DFT results

* Si2P4O3F2 (P21): r²SCAN+rVV10 with independent particles and HSE06's gap, where absorption reaches 1 per μm photon energy at which the absorption coefficient reaches 1 μm⁻¹ 1.70 eV
* cubic Mg2PtZn (Fm-3m): r²SCAN+rVV10, from the optical spectrum free-carrier plasma frequency ω_p 7.95 eV
* tetragonal AgOPTh (P4/nmm): r2SCAN calculated density 9.20 g/cc, E_compound − E_competing phases -13 meV atom⁻¹, cohesion energy 5.83 eV/atom
* tetragonal Li3PbPd4 (I4/mmm): r2SCAN plasma energy ħω_p (r2SCAN) 4.93 eV, ρ(300 K) for 8 nm × 8 nm wire from r2SCAN 19.8 μΩ cm, ρ_ph(77 K) from Ziman's formula with r2SCAN 1.70 μΩ cm, phonon-limited temperature coefficient of resistivity α (r2SCAN, 300 K) 0.36 % per K, τ_Drude(300 K) 22.8 fs, resistivity ratio of the least conductive to the most conductive direction at the r2SCAN level 1.68
* tetragonal BrI3Tl2 (P4/nmm): G0W0 with spin-orbit coupling theoretical band-gap energy 2.45 eV
* tetragonal Ba2F2NbO3 (I4mm): r²SCAN+rVV10 volume 16.5 Å^3/atom
* cubic H6LiRhSr2 (Fm-3m): PBEsol formation energy from the elements -0.57 eV/atom
* tetragonal Ga4KPt4 (I422): r2SCAN volume 19.9 Å^3/atom